First-principles data

[GW (G0W0 from r2SCAN)] BeTlBr3 in C2/m, (0 0 1)-oriented surface, 5.4 Å thick film: theoretical smallest direct gap = 6.979 eV
[r2SCAN+rVV10] VFePtPd in I-4m2, (1 0 0)-oriented surface, 3.8 Å thick film: net moment = 1.49 μB/atom
[DFT (LDA)] Mg2Ir3Zn3 in Amm2, neutral zinc vacancy (12-fold site), periodic cell with 24 atoms: density of states within about 0.4 eV of the Fermi level = 0.659 states/eV per atom
[rVV10] La2PbI2 in P-3m1, freestanding sheet, layer number N = 1: electron affinity = 4.17 eV
[DSH] Rb2CuAuCl2Br4 in I4/mmm, Te substituting for Br, 1 in 12: theoretical gap between filled and empty levels = 0.169 eV, net spin moment of the cell = 1 μB, largest spin moment on one atom = 0.673 μB
[AM05] NaGeP in R3m: theoretical widest gap near the Fermi level = 0.535 eV, theoretical gap between filled and empty levels = 0.535 eV
[BEEF-vdW] Zr8N2O in C2/m: density of states within about 0.4 eV of the Fermi level = 0.635 states/eV per atom
[DD-r2SCANH] Sr2SnO4 in P42/ncm, ruthenium substituting for tin, 1 out of 4: theoretical gap between filled and empty levels = 3.503 eV, net spin moment of the cell = 2 μB, largest spin moment on one atom = 1.356 μB